According to HSE06 on r²SCAN geometries, an O atom (bonded to 2 In and 1 Ga; 3.83 Å from the defect) at interstitial H (charge -1; as a hydroxyl; nearest metals Zn at 2.4 Å, In at 2.7 Å, Ga at 3.0 Å, Zn at 3.4 Å and Zn at 4.0 Å) in a-InGaZnO$_4$ (low density, 4.75 g/cc) (remark: such values missed their lab check; a learned potential made the glass; metals trap two of the electrons, and in HSE06 such forms are almost never as stable as charge +1; includes a lasting rearrangement of the glass) has an oxygen-17 quadrupolar coupling C_Q of 5.57 MHz.
At the transition-state theory on ωB97M-V//r²SCAN+rVV10 level, the reaction AsH3 → AsH2* + H* (with the H going to the surface's O, opening one of the surface's Si-O bonds) on dried a-SiO$_2$ substrate with strained Si exposed at the surface and free OH at 1.4 groups/nm² (surface cell area 1.45 nm², p = 10 Pa) (remark: r2SCAN+rVV10 missed its lab check on sticking probabilities; one patch of a glass that a learned potential made; the slab has a lower form) shows an Arrhenius activation energy at 250 °C, relative to the adsorbed state of 1.18 eV, a lg(k/s⁻¹) for the reaction starting from the adsorbed state, 250 °C of 1.0, a log10 k$_r$ (reverse reaction, k$_r$ in s⁻¹) at 250 °C of -6.8 and a log10 γ (γ = reaction probability per collision) at 250 °C of -11.9.